Calculated properties

| Compound | Symmetry | System | Functional | Atomic volume [Å^3/atom] |
|---|---|---|---|---|
| Ga6N5As | R32, #155 | - | r²SCAN+rVV10 | 15.2 |
| Ga3NPAs | P3m1 | +2.4% biaxial strain in the (11-20) plane | PBEsol | 18.4 |